Crystal  Space group  Method  Result
NaCa2SbBr8  P2/m  r²SCAN+rVV10  Sb–Br nearest-neighbor distance 2.80 Å; Ca–Br nearest-neighbor distance 2.82 Å; Na–Br nearest-neighbor distance 2.87 Å
cubic NaBa2NpO6  Fm-3m  r2SCAN  Np–O nearest-neighbor distance 2.00 Å; Na–O nearest-neighbor distance 2.27 Å; Ba–O nearest-neighbor distance 3.03 Å
Sr3IBr5  Cmmm  r²SCAN+rVV10  Sr–Br nearest-neighbor distance 3.01 Å; Sr–I nearest-neighbor distance 3.22 Å
monoclinic Ba3Mg7Ge4  C2/m  r2SCAN  Mg–Ge nearest-neighbor distance 2.77 Å; Ba–Ge nearest-neighbor distance 3.41 Å
tetragonal TiNbNi14  P4/mmm  r2SCAN  closest Ni–Ni contact distance 2.46 Å; Nb–Ni nearest-neighbor distance 2.51 Å; Ti–Ni nearest-neighbor distance 2.51 Å
rhombohedral Ir2AgSn4  R-3m  r2SCAN  Ir–Sn nearest-neighbor distance 2.68 Å; Ir–Ag nearest-neighbor distance 2.79 Å
rhombohedral Li2MnVF6  R3  r²SCAN+U  Li–F nearest-neighbor distance 1.90 Å; V–F nearest-neighbor distance 2.08 Å; Mn–F nearest-neighbor distance 2.09 Å
orthorhombic La5Ir2In2  Cmce  r2SCAN  La–Ir nearest-neighbor distance 2.85 Å; La–In nearest-neighbor distance 3.37 Å